| compound | symmetry | method | remark | highest optical phonon frequency at Γ [cm-1] |
|---|---|---|---|---|
| BaAsF | Cmcm, No. 63 | r²SCAN+rVV10 | without LO-TO splitting | 252 |